We ran PBEsol on CaPbTe₂ (#166) and found that its calculated band gap is 1.40 eV.
We ran HSE06 on TaGaP (#129) (on the lattice of TaSiP) and found that its lowest optical phonon at the zone centre (negative if imaginary) is 90.44 cm⁻¹.